Simulation summary

Compound & Symmetry & Case & Theory & QTAIM atomic charge q(O) [e] & Bader atomic volume of oxygen [Å³] \\
\hline
W & Im-3m & O migration by the interstitial mechanism, at the highest saddle for diffusion in three dimensions, O next to 5 W & r2SCAN meta-GGA & -1.30 & 7.7 \\